Calculations on Bi4Se5Te in C2/m with LDA (remark: doubtful: it includes the strain energy of another functional's geometry) yield a ΔE_f of -0.32 eV per atom. Calculations on GaInN8Sc4Y2 in #6 with PET-OMAD-S+D3(BJ) (machine-learned potential) yield a ΔE_f of -1.59 eV per atom. Calculations on Ca3Ag3AsP2 in P-6 with PBEsol yield a ΔE_f of -0.81 eV per atom. Calculations on CGe4Si3Sn2 in #44 with r2SCAN yield a ΔE_f of 0.29 eV per atom. Calculations on Mg2Sb2Yb in #164 with PBEsol (remark: doubtful) yield a ΔE_f of -0.72 eV per atom. With LDA, we obtain for Nb2O8TiV in #8 a ΔE_f of -2.94 eV per atom. With PBE, we obtain for CNb in #194 a ΔE_f of -0.49 eV per atom. As measured, CNb (cubic face-centered, Fm-3m) has a formation enthalpy of -33.7 kcal/mol. Calculations on CdMg2O6Zn3 in #6 with PBE yield a ΔE_f of -1.69 eV per atom. Calculations on Al3O6Ti in #146 with RPBE (remark: doubtful: it includes the strain energy of another functional's geometry) yield a ΔE_f of -2.62 eV per atom. Calculations on a sheet of VSnSe4 in P2/m (1 layer) with PBE+D3(BJ) yield a ΔE_f of -0.33 eV per atom. With MACE-MPA-0+D3(BJ) (machine-learned potential), we obtain for CuHf2NaSe5 in #63 a ΔE_f of -1.19 eV per atom. With vdW-DF2, we obtain for orthorhombic CoP a ΔE_f of -0.28 eV per atom. In the lab, it shows a formation enthalpy of -146 kJ/mol, or -0.757 eV/atom (298 K). Calculations on AlBaGa7Sr in #8 with MACE-MPA-0 (machine-learned potential) yield a ΔE_f of -0.43 eV per atom. With LDA, we obtain for BNi2 in #140 (remark: doubtful: it includes the strain energy of another functional's geometry) a ΔE_f of -0.38 eV per atom. When it is measured, the formation enthalpy is -63.8 kJ/mol (tetragonal, 298 K). With PET-OMat-S+D3(BJ) (machine-learned potential), we obtain for Al5GaAs4Sb2 in P1 a ΔE_f of -0.26 eV per atom. Calculations on MoNbW in #42 with PET-OMat-S (machine-learned potential) yield a ΔE_f of -0.05 eV per atom.